DFT results

- a bilayer of GaSe-type GaInSe2 (Se-Ga-In-Se from the bottom) on ZrSe2 in AbC AccA stacking, sites lettered from the bottom, anions in capitals, strained to a common lattice: optB86b-vdW (remark: not checked against measurements; sensitive to the choice of valence shells) interlayer gap Δz between the interfacial atomic planes 3.094 angstrom
- bilayer of SnSSe (S-Sn-Se from the bottom) on SnSSe (Se-Sn-S from the bottom) in AcB CbA stacking, stacking notation starts at the bottom, capitals mark anions: r²SCAN+rVV10 (remark: not checked against measurements) interlayer gap Δz between the interfacial atomic planes 3.089 angstrom, rigid-layer shear mode frequency 15.2 cm⁻¹, ω_LBM (rigid layers) 28.5 cm⁻¹
- a bilayer of MoSSe (S-Mo-Se from the bottom) on MoSSe (Se-Mo-S from the bottom) in AbA BcB stacking, under a vertical pressure of 8 GPa, sites lettered from the bottom, anions in capitals: optB86b-vdW (remark: not checked against measurements; sensitive to the choice of valence shells) interlayer gap Δz between the interfacial atomic planes 2.505 angstrom
- HfSSe (Se-Hf-S upward) on HfSe2, AbC AcB stacked heterobilayer, site order bottom to top, uppercase = anion, coherently strained layers: optB86b-vdW (remark: not checked against measurements; sensitive to the choice of valence shells) interlayer gap Δz between the interfacial atomic planes 3.113 angstrom